First-principles data

Crystal	Space group	Case	Method	Remark	Result
ligand-exchange pathway from TaI5 + BH3 to TaHI4 + BH2I in the gas phase	-	-	collision-limit rate theory on PBE0-D3(BJ)//ωB97X-D3(BJ)	not checked against measurements; no saddle was found, and the real rate may be far lower; one step's saddle wasn't found in DFT	log10 k∞ at 100 °C (upper limit, k∞ in cm³ molecule⁻¹ s⁻¹) -11.0; log10 k∞ at 200 °C (upper limit, k∞ in cm³ molecule⁻¹ s⁻¹) -10.3; log10 k∞ at 300 °C (upper limit, k∞ in cm³ molecule⁻¹ s⁻¹) -9.9; log10 k∞ at 400 °C (upper limit, k∞ in cm³ molecule⁻¹ s⁻¹) -9.6
the aqueous cleavage of the Si-Si bond of SiH(SiH3)F-SiH3 (a cluster model of silicon) by OH⁻	-	3 further explicit waters, etchant at 1 mol/L, associative path	LC-ωPBE-D3(BJ)/SMD//B3LYP-D4	this method missed its lab check; rough, as its top isn't a saddle	free energy of activation ΔG_act (25 °C, max. rise from reactants or any prior minimum) 38.3 kJ/mol; log10 of the pseudo-first-order Eyring rate constant per bond in s⁻¹ at 25 °C and 1 mol/L etchant 6.1
amorphous Al2O3 with 7.2 OH per 100 Å² of surface	-	reaction O-[C10H23Si]* + MoCl5 → O-MoCl4* + [C10H23Si]Cl at a full inhibitor layer of (dimethylamino)dimethyl(octyl)silane (bound by SiMe2(nOct)(NMe2) + H* → SiC10H23* + C2H7N; 2.7 per nm²), less one molecule per cell,, surface cell area 1.11 nm²	r2SCAN+rVV10	not checked against measurements; energies may be too low, as the slab itself rearranged; one patch of a glass that a learned potential made; the slab has a lower form	ΔEr for forming the adsorbed products from the non-interacting reactants -1.06 eV
magnesium oxide	Fm-3m	Ni at the Mg position, 1×10²⁰ cm⁻³ of defects in the +2 charge state, neglecting phonon-carrier scattering	PBEsol (partly with r2SCAN force constants) + T-matrix and Boltzmann transport	the same calculation in r2SCAN missed its lab check on dopants that give free carriers; the defect's scattering is probably a little low	reduction in lattice thermal conductivity at 300 K 19 %; increase in thermal resistivity at 300 K 4.4 m K/kW
Si(110) with H termination away from the reaction site	-	reaction Cl* + H* → HCl(g) (recombinative desorption) at two bonded surface atoms (Si-Cl and Si-H), 1.25 nm² supercell	transition-state theory on rev-vdW-DF2//r2SCAN+rVV10	r2SCAN+rVV10 missed its lab check on barriers; the products lie above the transition state	log10 of the rate constant in s⁻¹ at 400 °C -5.3; log10 of the rate constant in s⁻¹ at 600 °C -0.9; log10 of the rate constant in s⁻¹ at 800 °C 1.9; log10 of the rate constant in s⁻¹ at 1000 °C 3.8
gas-phase dissociative ionization e⁻ + Mg(OH)(OMe) → Mg(OH) + OCH3⁺ (rearranged) + 2 e⁻	-	-	CCSD(T)//ωB97X-D3(BJ)	not checked against measurements	thermochemical reaction threshold ΔE(0 K) 11.31 eV
vacant Si site near the boundary between Si3N4 and a Si(001) substrate	-	1.1 Å into the Si from interface 2, at a site bonded to 2 N + 2 Si, Fermi level at the VBM of Si, against Si	HISS	one site in one model; includes a wider rearrangement of the stack; not checked against measurements	defect formation energy in charge state +2 1.34 eV; defect formation energy in charge state 0 3.16 eV; defect formation energy in charge state -1 3.85 eV; defect formation energy in charge state -2 5.06 eV
gaseous [InH3]2	-	-	PBE0-D3(BJ)	-	permanent dipole moment 0.00 D; energy of the highest occupied molecular orbital -8.41 eV; calculated H-L gap 7.06 eV; E_ZPE 99.9 kJ/mol; standard molar entropy at 298 K 321 J/(mol K); harmonic wavenumber of the strongest infrared band 1219 1/cm
neutral Kr atom interacting with a second neutral Kr atom in vacuum	-	lowest potential curve found, separated-atom asymptote set to zero	scalar-relativistic ωB97M-V	the same calculation in r2SCAN missed its lab check on noble gases' repulsion below 80 eV	V(r = 2.2 Å) 4.676 eV; V(r = 2.4 Å) 2.478 eV; V(r = 2.6 Å) 1.274 eV; V(r = 2.8 Å) 0.629 eV; V(r = 3 Å) 0.293 eV; V(r = 3.25 Å) 0.097 eV
w-AlN:La with La at 8.33% of cation sites	-	(0001) film, equibiaxial strain +3%, one SQS realization (Al44La4N48), lowest unconstrained path found for polarization switching in 48 f.u.	LDA	not checked against measurements	energy barrier for polarization reversal 57.9 meV per formula unit
the intermediate in the aqueous cleavage of the Si-Br bond of SiH3-Br by HF	-	3 further explicit waters, etchant at 1 mol/L, associative path; at this point: adduct	ωB97M-V/SMD//B3LYP-D4	-	WBI(Si–Br_leaving) 0.35; IAO net charge q(Si) of the central atom 0.96 e; intrinsic atomic orbital (IAO) charge of the departing bromine -0.76 e; Wiberg bond order of the new Si–F bond 0.46
amorphous 4:1:1 indium-gallium-zinc oxide	-	O atom (bonded to 4 In; to 3 In and 1 Zn without the defect; 2.35 Å from the defect) at an O vacancy holding one H (charge -1; as H on metal; the missing O was bonded to 3 In and 1 Zn; nearest metals Ga at 1.7 Å, In at 1.7 Å, In at 2.5 Å, In at 2.9 Å and Zn at 3.2 Å)	r²SCAN	such values missed their lab check; a learned potential made the glass; metals trap two of the electrons, and in HSE06 such forms are almost never as stable as charge +1	¹⁷O NMR quadrupolar coupling parameter C_Q -2.21 MHz; ηQ 0.61
(0001) surface of β-Si3N4 terminated by Cl (6.0 nm⁻²) and NH (6.0 nm⁻²)	-	etch step (*N)2(*NH)SiCl + HF(g) + NH3(g) → (*N)2(*NH)SiF + HCl(g) + NH3(g) (HF replacing Cl, with NH3 as the proton's relay), cell area 1.50 nm²	HSE06-D3(BJ)//r2SCAN+rVV10 with a CCSD(T) cluster correction	r2SCAN+rVV10 missed its lab check on barriers; a higher saddle may lie on the way; the saddle covers only a later part of the step	E_act (adsorbed reactants → TS) 0.95 eV; barrier height relative to the separated reactants 0.24 eV; overall barrier height (greatest energy of any state above any preceding one, desorption steps included) 0.95 eV
tetragonal (P42/nmc) Hf0.75Zr0.25O2	-	stress-free, one quasi-random Hf24Zr8O64 cell	LDA	the same calculation in r2SCAN+rVV10 missed its lab check; functionals disagree widely	mean static relative permittivity at constant strain 50.6; lowest principal low-frequency permittivity at constant strain, electronic plus ionic 18.6; intermediate principal static dielectric constant at constant strain 65.8; largest principal static dielectric constant at fixed strain 67.4
HfO2(-111) (monoclinic, hydroxylated, terminal OH 2.3/nm², bridging OH 2.3/nm²)	-	reaction MoO2Cl2 → MoO2Cl* + Cl*, surface cell area 1.31 nm²	optB88-vdW//r2SCAN+rVV10	not checked against measurements; other bonds change too	ΔEr for forming the adsorbed products from the non-interacting reactants -2.01 eV
amorphous Ga2O3	-	Ga atom (neighbours O at 1.88, 1.89, 1.94, 1.95 and 1.99 Å; nearest metal Ga at 2.90 Å; 2.34 Å from the defect) at interstitial H (charge 0; as H on metal; nearest metals Ga at 1.8 Å, Ga at 2.3 Å, Ga at 2.7 Å, Ga at 3.0 Å and Ga at 3.0 Å)	HSE06 on r2SCAN geometries	a learned potential made the glass; this form is never the stable one in HSE06	integrated s spin density within the atom's PAW sphere -0.002 electrons; atomic p spin population (PAW sphere) 0.000 electrons; local d spin magnetization in the PAW sphere 0.004 electrons